DFT (r2SCAN) predicts that CaIn2PbCl6 (R3) (remark: doubtful: two programs disagree under PBEsol) has a birefringence Δn (n<sub>e</sub> − n<sub>o</sub>) of -0.028.

DFT (PBEsol) predicts that CaHgF<sub>4</sub> (P4/mmm) (1 + 1 superlattice) has a birefringence Δn (n<sub>e</sub> − n<sub>o</sub>) of -0.019.

DFT (PBEsol) gives Hf<sub>4</sub>Ir<sub>4</sub>BiSb<sub>3</sub> (P-43m) a birefringence Δn (n<sub>e</sub> − n<sub>o</sub>) of 0.000.

DFT (r2SCAN) predicts that CsTlTiF6 (P312) (remark: doubtful: two programs disagree under PBEsol) has a birefringence Δn (n<sub>e</sub> − n<sub>o</sub>) of -0.103.

DFT (PBEsol) gives NaAgPbSnCl<sub>6</sub> (R3) (remark: doubtful: two programs disagree under PBEsol) a birefringence Δn (n<sub>e</sub> − n<sub>o</sub>) of -0.035.

DFT (r2SCAN) gives NaO (P-6m2) (remark: doubtful: two programs disagree under PBEsol) a birefringence Δn (n<sub>e</sub> − n<sub>o</sub>) of 0.163.

DFT (PBEsol) gives Mg<sub>2</sub>CdZn<sub>2</sub>Se<sub>5</sub> (I-4m2) (remark: doubtful: two programs disagree under PBEsol) a birefringence Δn (n<sub>e</sub> − n<sub>o</sub>) of -0.030.

DFT (r2SCAN) predicts that MgAgCl<sub>3</sub> (R-3) (+4.5% biaxial strain in the (0001) plane, other dimensions held) (remark: doubtful: two programs disagree under PBEsol) has a birefringence Δn (n<sub>e</sub> − n<sub>o</sub>) of -0.111.

DFT (LDA) gives Cd3ZnSe4 (P-43m) (at 10 GPa) a birefringence Δn (n<sub>e</sub> − n<sub>o</sub>) of 0.000.

DFT (PBEsol) gives KInO<sub>2</sub> (P6<sub>3</sub>/mmc) a birefringence Δn (n<sub>e</sub> − n<sub>o</sub>) of -0.177.

DFT (PBEsol) predicts that Ca3In2O6 (I4/mmm) (at 6 GPa) (remark: doubtful: two programs disagree under PBEsol) has a birefringence Δn (n<sub>e</sub> − n<sub>o</sub>) of -0.048.

DFT (r2SCAN) predicts that RaGaO<sub>6</sub>I (P312) (remark: doubtful: two programs disagree under PBEsol) has a birefringence Δn (n<sub>e</sub> − n<sub>o</sub>) of -0.079.

DFT (PBEsol) gives Sr<sub>2</sub>ZnSe<sub>2</sub>F<sub>2</sub> (P-4m2) (remark: doubtful: two programs disagree under PBEsol) a birefringence Δn (n<sub>e</sub> − n<sub>o</sub>) of -0.259.

HLE16 gives LiTiRhPb (F-43m) (at 10 GPa) a birefringence Δn (n<sub>e</sub> − n<sub>o</sub>) of 0.000.

DFT (PBEsol) predicts that Sr<sub>3</sub>HgF<sub>8</sub> (Pm-3m) has a birefringence Δn (n<sub>e</sub> − n<sub>o</sub>) of 0.000.

DFT (LDA) gives HgZn<sub>3</sub>Se<sub>4</sub> (P-43m) (on the lattice of HgZn3S4) a birefringence Δn (n<sub>e</sub> − n<sub>o</sub>) of 0.000 and a frequency of the lowest Γ-point optical mode (negative values denote imaginary frequencies) of -28.96 cm⁻¹.